First-principles data

| Crystal | Symmetry | Theory | Result |
|---|---|---|---|
| rhombohedral In2Pt7Ba3 | R-3m, #166 | r²SCAN | resistivity times mean free path along worst axis 29.4 ×10⁻¹⁶ Ω m² |
| Ca2PdAl3 | R-3m | r²SCAN | resistivity times mean free path along worst axis 15.1 ×10⁻¹⁶ Ω m² |
| Ti8C4N3 | C2/m | r²SCAN | resistivity times mean free path along worst axis 19.4 ×10⁻¹⁶ Ω m² |
| BaCaPd10 | Pmmm | r²SCAN | resistivity times mean free path along worst axis 15.4 ×10⁻¹⁶ Ω m² |
| tetragonal Ga2Rh4CoFe | P4/mmm, #123 | r²SCAN | resistivity times mean free path along worst axis 26.7 ×10⁻¹⁶ Ω m²; spin polarisation of current 91 % |
| tetragonal PdMo4Ti5 | P4/mmm, #123 | r²SCAN | resistivity times mean free path along worst axis 15.2 ×10⁻¹⁶ Ω m² |
| AgZn4 | Immm | r²SCAN | resistivity times mean free path along worst axis 11.8 ×10⁻¹⁶ Ω m² |
| orthorhombic Ni2ScB4 | Immm, #71 | r²SCAN | resistivity times mean free path along worst axis 13.7 ×10⁻¹⁶ Ω m²; spin polarisation of current 9 % |
| hexagonal CrY6Te2 | P-62m, #189 | r2SCAN+rVV10 | resistivity times mean free path along worst axis 91.8 ×10⁻¹⁶ Ω m² |
| Cr5As | C2/m | r²SCAN | resistivity times mean free path along worst axis 159 ×10⁻¹⁶ Ω m² |
| orthorhombic Al3Pt4La2 | Cmce, #64 | r²SCAN | resistivity times mean free path along worst axis 32.7 ×10⁻¹⁶ Ω m² |
| tetragonal AlCu2La2 | P4/mbm, #127 | r²SCAN | resistivity times mean free path along worst axis 21.5 ×10⁻¹⁶ Ω m² |
| monoclinic Zr2Sb | C2/m, #12 | r²SCAN | resistivity times mean free path along worst axis 42.3 ×10⁻¹⁶ Ω m² |
| monoclinic Sc5GeS5 | C2/m, #12 | r²SCAN | resistivity times mean free path along worst axis 38.2 ×10⁻¹⁶ Ω m² |
| MgRh2Ga3 | Cmmm | r²SCAN | resistivity times mean free path along worst axis 15.0 ×10⁻¹⁶ Ω m² |
| orthorhombic Pt3Sc2 | Fdd2, #43 | r²SCAN | resistivity times mean free path along worst axis 30.0 ×10⁻¹⁶ Ω m² |